When a N dopant on an O site adjacent to a N dopant on an O site in monoclinic zirconium oxide (space group P2_1/c, monoclinic) (charge +2, spin 1, on the O site with 3 Zr at a mean 2.09 Å and the O site with 3 Zr at a mean 2.09 Å, about C1 symmetry, nucleus: Zr with 5 O at 2.03 to 2.17 Å and 2 N at 2.23 to 2.38 Å, 2.23 Å from the atom with the most spin) is calculated with HSE06 (remark: the ground state is unsure; the sign means little, as η is near 1), the CQ(⁹¹Zr) is 40.9 MHz and the EFG asymmetry parameter η is 0.95.